DFT results

LiCu2SbS4 (space group I-42m) by vdW-DF3-opt1 → energy of mixing ΔE_mix (reference states: Cu3SbS4 and Li3SbS4, both in space group I-42m) 6.186 meV atom⁻¹